Simulation summary

crystal & symmetry & case & theory & work function [eV] \\
\hline
EuGePt & P2$_1$3 & (001) slab, 12.9 Å thick layer & DFT-r2SCAN & 3.63 \\
Pt$_3$Si & C2/m & (010) slab, 7.8 Å thick layer & DFT-HSE06 & 5.10 \\
Mn3Co & Fm-3m & (110) surface, 6.0 Å film & DFT-HSE06 & 3.99 \\
IrMg$_4$Rh$_3$ & R$\bar{3}$m & (10$\bar{1}$0) slab, 6.3 Å thick layer & optB88-vdW & 4.49 \\
AgAsS & Pnma & (001) surface, 14.8 Å film & HLE17 & 5.87 \\
Rh$_4$Sr$_3$Zn$_2$ & - & (001)-cut slab, ~8 Å thick, indexed on the ordered crystal's axes & WC+SOC & 2.89 \\
Zr2TiCu & - & (110) film, about 11 Å thick & DFT-r2SCAN & 3.92 \\
GeV$_5$ & Cmmm & (100) slab, 8.2 Å thick layer & r2SCAN+D3(BJ)-ATM+SOC & 4.87 \\
NbTa$_4$Ti$_2$ & P$\bar{1}$ & (010) slab, 18.3 Å thick layer & HSE12s & 4.02 \\
Ge$_3$Si$_3$VW$_2$ & I4mm & (110) slab, 6.8 Å thick layer & GAM & 4.12 \\
TaTi & P4/nmm & (100) slab, 11.4 Å thick layer & SG4 & 3.54 \\
Ta3WMo2 & P4/mmm & (101) surface, 6.1 Å film & DFT-PBEsol & 3.94 \\